DFT results

## Fm-3m Al(100) on P-4m2 InGaAs2(112) [zincblende (110)]
r²SCAN+rVV10 results
remark: this method failed a lab check: work of separation
work per unit area to separate the interface into two free surfaces: 1.02 J/m2

## Tl(0001) on top of wurtzite-type GaN(11−20)
r²SCAN+rVV10 results
remark: this method failed its lab check
reversible work per unit area to separate the interface into two free surfaces: 0.85 J/m2
work of adhesion (capped at twice the metal surface energy): 0.85 J/m2
equilibrium contact angle: 35 degrees

## Pm-3m BaZrO3(110) on F-43m GaAs(110)
r²SCAN+rVV10 results
work per unit area to separate the interface into two free surfaces: 1.23 J/m2
shortest interatomic distance across the interface: 1.91 Å
interface dipole Δ: -0.97 eV

## Cu(001) on top of ζ-Fe2N-type Mo2C(111)
r²SCAN+rVV10 results
reversible work per unit area to separate the interface into two free surfaces: 3.38 J/m2
work of adhesion (capped at twice the metal surface energy): 3.38 J/m2
equilibrium contact angle: 48 degrees
interfacial distance: 1.14 Å
experiment: Cu on Mo2C: work of adhesion = 2.5 J/m² (1373 K, liquid metal, nonreactive, contact angle)